First-principles data

r2SCAN+rVV10 run on RhCoNi4Al6 [Pmm2], Zn substituting for Ni (site 4 of 4), 1 in 8 finished: DOS within ~0.4 eV of EF = 0.379 states/eV per atom, spin polarisation near the Fermi level = -5.15 %, total magnetic moment per cell = 2.174 μ_B, maximum atom-resolved spin moment = 1.004 μ_B
r2SCAN+SOC run on Y8InSn5 intermetallic [I-4], neutral antisite Y on the Sn sublattice (site 2 of 2), 28-atom simulation cell finished: DOS within ~0.4 eV of EF = 0.651 states/eV per atom
hybrid DFT (HSE06) run on Sc2HfIr9 [P4/mmm] finished: DOS within ~0.4 eV of EF = 0.666 states/eV per atom
DFT (r2SCAN) run on W3MoGeSi7 [Imm2] finished: DOS within ~0.4 eV of EF = 0.108 states/eV per atom
AM05 run on In3GaNAs3 [P1] finished: DOS within ~0.4 eV of EF = 0.100 states/eV per atom
r2SCAN+D3(BJ) run on hafnium zirconium tantalum sulfide Hf2ZrTaS8 [C2/m], neutral S vacancy (next to 2 Hf and 1 Zr), 36-atom simulation cell finished: DOS within ~0.4 eV of EF = 0.371 states/eV per atom
HSE03 run on Ta2W3Mo3 intermetallic [Pmm2], neutral Ta vacancy (next to 4 Mo, 4 Ta and 6 W), 32-atom simulation cell finished: DOS within ~0.4 eV of EF = 0.483 states/eV per atom
HSEsol run on TaIr3 intermetallic [R-3m], Nb at the Ta position (site 1 of 2), 1 in every 12 substituted finished: DOS within ~0.4 eV of EF = 0.285 states/eV per atom
hybrid DFT (HSE06) run on NbWGeSi3 [P4mm], neutral Ge vacancy, 24-atom simulation cell finished: DOS within ~0.4 eV of EF = 0.344 states/eV per atom
DFT (r2SCAN) run on La4GeAs2 [I-42d], Al substituting for As, 1 in 8 finished: DOS within ~0.4 eV of EF = 0.777 states/eV per atom
optB88-vdW run on TaSi2C3 [Cm], W at the Ta position (site 2 of 2), 1 in every 6 substituted finished: DOS within ~0.4 eV of EF = 0.256 states/eV per atom
r2SCAN+SOC run on Pd14CuBi intermetallic [Amm2], neutral antisite Cu on the Pd sublattice (site 1 of 7), 32-atom simulation cell finished: DOS within ~0.4 eV of EF = 1.216 states/eV per atom
DFT-LDA run on InGa2AlN2P2 [P1] finished: DOS within ~0.4 eV of EF = 0.066 states/eV per atom
DFT (PBEsol) run on Fe4Ni3Pt3Cu2 intermetallic [I4/mmm] finished: DOS within ~0.4 eV of EF = 0.853 states/eV per atom, spin polarisation near the Fermi level = -22.65 %, maximum atom-resolved spin moment = 2.678 μ_B, Fe2Ni3Cu–Fe2Pt3Cu mixing energy (P4/mmm endmembers as reference) = -15.11 meV/atom
r2SCAN-L run on barium iridium rhodium boride BaIrRhB2 [I-4m2], neutral H interstitial defect, 25-atom simulation cell finished: DOS within ~0.4 eV of EF = 0.287 states/eV per atom
DFT (PBEsol) run on MnFe2Co3Ni6 intermetallic [P2/m], neutral antisite Fe on the Co sublattice (next to 4 Co, 2 Fe, 2 Mn and 4 Ni), 24-atom simulation cell finished: DOS within ~0.4 eV of EF = 1.079 states/eV per atom, spin polarisation near the Fermi level = -9.13 %, total magnetic moment per cell = 31.98 μ_B, maximum atom-resolved spin moment = 2.754 μ_B
WC run on HfAuAl intermetallic [P-6m2], neutral antisite Al on the Au sublattice, 36-atom simulation cell finished: DOS within ~0.4 eV of EF = 0.487 states/eV per atom
DFT (PBEsol) run on TiNbGaAl intermetallic [Pmmm], Sn at the Al position, 1 in every 8 substituted finished: DOS within ~0.4 eV of EF = 0.555 states/eV per atom
DFT (PBEsol) run on lanthanum nickel palladium boride La2Ni2Pd4B [I4/mmm] finished: DOS within ~0.4 eV of EF = 0.404 states/eV per atom
MS-B86bl run on TiFe4Au [F-43m], Sc substituting for Ti, 1 in 4 (remark: doubtful) finished: DOS within ~0.4 eV of EF = 0.769 states/eV per atom, spin polarisation near the Fermi level = -47.34 %, total magnetic moment per cell = 35.33 μ_B, maximum atom-resolved spin moment = 2.480 μ_B
r2SCAN+D3(BJ) run on Hf4S3Se4Te [P3m1], Zr substituting for Hf (site 2 of 4), 6.25% Zr (remark: doubtful: the k-mesh, or the interpolation on it, may be too coarse) finished: DOS within ~0.4 eV of EF = 0.153 states/eV per atom
DFT (r2SCAN) run on RuPtNi2 [P4/mmm], Fe substituting for Pt, 1 in 8 finished: DOS within ~0.4 eV of EF = 1.151 states/eV per atom, spin polarisation near the Fermi level = -2.82 %, total magnetic moment per cell = 2.95 μ_B, maximum atom-resolved spin moment = 3.304 μ_B
DFT (PBEsol) run on zirconium selenide ZrSe [P63/mmc] finished: DOS within ~0.4 eV of EF = 0.368 states/eV per atom
DFT (r2SCAN) run on zirconium palladium silicide ZrPd2Si2 [Cmc21] finished: DOS within ~0.4 eV of EF = 0.381 states/eV per atom